First-principles data

PBE+D3(BJ) predicts that romarchite (SnO) has a density of states at the Fermi level of 0.027 states/eV per atom.

DFT (PBE) gives the (100) surface of Ta5Nb (P2/m) (11.3 Å film) a density of states at the Fermi level of 1.119 states/eV per atom.

DFT (PBEsol) gives a sheet of SnCuO2 (P4mm) (3 layers) (remark: doubtful) a density of states at the Fermi level of 0.276 states/eV per atom.

DFT (PBEsol) gives a (111)-oriented cubic Rh surface (Fm-3m) (8.7 Å film) a density of states at the Fermi level of 1.407 states/eV per atom.

DFT (PBE) gives monoclinic CoPdSi2 (P2_1) a density of states at the Fermi level of 0.442 states/eV per atom.

DFT (PBE) gives a (010)-oriented monoclinic HgPb2Sn surface (Cm) (5.1 Å film) a density of states at the Fermi level of 0.443 states/eV per atom.

DFT (PBE) gives a (010)-oriented orthorhombic TaTiSi2 surface (Pmc2_1) (14.9 Å film) (remark: doubtful) a density of states at the Fermi level of 0.519 states/eV per atom.

DFT (PBEsol) predicts that the (11-20) surface of YAl2Si2 (P-3m1) (8.4 Å film) (remark: doubtful) has a density of states at the Fermi level of 0.596 states/eV per atom.

r2SCAN meta-GGA predicts that monoclinic NiCr2Te4 (C2/m) has a density of states at the Fermi level of 0.464 states/eV per atom, a spin polarisation near the Fermi level of -20.90 % and a largest spin moment on one atom of 3.180 μB.

DFT-LDA predicts that a sheet of stage-2 LiC12 (2 layers) has a density of states at the Fermi level of 0.125 states/eV per atom.

r2SCAN meta-GGA gives tetragonal La3PTe2 (I4/mmm) a density of states at the Fermi level of 0.361 states/eV per atom.

rSCAN predicts that a sheet of rhombohedral TaS2 (R-3m) (3 layers) has a density of states at the Fermi level of 0.459 states/eV per atom.

DFT (PBE) predicts that hexagonal Mn3Pt (P6_3/mmc) has a density of states at the Fermi level of 0.456 states/eV per atom.

DFT (PBEsol) gives a (110)-oriented face-centered cubic Co surface (20.0 Å film) a density of states at the Fermi level of 1.217 states/eV per atom, a spin polarisation near the Fermi level of -75.13 % and a largest spin moment on one atom of 1.845 μB.

r²SCAN+SOC predicts that the (110) surface of ScTaRu2 (Fm-3m) (6.7 Å film) (remark: doubtful) has a density of states at the Fermi level of 0.814 states/eV per atom.

DFT (PBEsol) predicts that a (010)-oriented orthorhombic PtNiSi2 surface (Pmc2_1) (17.6 Å film) has a density of states at the Fermi level of 0.491 states/eV per atom.

LDA (VWN) predicts that a sheet of 1T-PtSe2 (P-3m1) (3 layers) has a density of states at the Fermi level of 0.178 states/eV per atom.

RPBE predicts that rhombohedral InGaSbAs (R3m) has a density of states at the Fermi level of 0.097 states/eV per atom.

r2SCAN meta-GGA predicts that the (010) surface of CaZrSi2 (Amm2) (6.1 Å film) has a density of states at the Fermi level of 0.622 states/eV per atom.

DFT-LDA predicts that a (11-20)-oriented rhombohedral Si2CGe surface (R3m) (5.2 Å film) has a density of states at the Fermi level of 0.361 states/eV per atom.

DFT (PBE) predicts that a (110)-oriented tetragonal RuCuAl2 surface (P4/mmm) (10.7 Å film) (remark: doubtful) has a density of states at the Fermi level of 0.358 states/eV per atom.

DFT (PBEsol) gives tetragonal MoSi2 a density of states at the Fermi level of 0.083 states/eV per atom.

r2SCAN meta-GGA predicts that hexagonal LuS (P6_3/mmc) has a density of states at the Fermi level of 0.588 states/eV per atom and a mean Fermi velocity of 4.661 10⁵ m/s.

r2SCAN meta-GGA gives the (010) surface of RhCo (Amm2) (3.7 Å film) (remark: doubtful) a density of states at the Fermi level of 0.994 states/eV per atom.